First-principles data

triclinic Mn12O7F17 (#1) | r2SCAN+U | elastic modulus c11 135 GPa | elastic modulus c12 89.3 GPa | elastic modulus c13 89.4 GPa | elastic modulus c22 139 GPa | elastic modulus c23 68.5 GPa | elastic modulus c33 178 GPa
double perovskite IrFeCa2O6 | r2SCAN+U | Bader volume averaged over Ca sites 11.2 Å3 | Bader volume averaged over Fe sites 7.4 Å3 | Bader volume averaged over Ir sites 11.1 Å3 | Bader volume averaged over O sites 12.1 Å3
rhombohedral NpSc3Li4Se8 (#166) | r2SCAN | cell volume per atom 21.7 Å3/atom
tetragonal La2GeSe (#123) | HSE06 | theoretical band gap 0.00 eV
monoclinic TcPO5 (#15) | HSE06 | max abs(m) in Tc atomic spheres 0.79 μB | max abs(m) in O atomic spheres 0.18 μB
tetragonal CrNa2CsS4 (#121) | r2SCAN+rVV10 | conduction-band effective mass 1.90 m_e
orthorhombic In2Sc3Y3 (#47) | r2SCAN | Bader volume averaged over Y sites 21.4 Å3 | Bader volume averaged over Sc sites 19.9 Å3 | Bader volume averaged over In sites 42.3 Å3
orthorhombic Ga3AgBa4 (#25) | r2SCAN | saturation magnetization 0.024 T | spin polarization at the Fermi level 2 %
PtC10N2H10Cl4 (C2/m) | r2SCAN+rVV10 | valence-band hole effective mass at an angle of 4° to c 6.2 m_e
tungsten bronze Nb5LaK2O15 | r2SCAN | m_h (∥ ab) 8.4 m_e | effective mass of holes in the c direction 1.5 m_e
tetragonal Rh3Ti2Hf (#123) | r2SCAN | cell volume per atom 15.5 Å3/atom
cubic AgIrMg2 (#225) | r2SCAN | Fermi-level DOS including spin-orbit effects 0.34 per eV per atom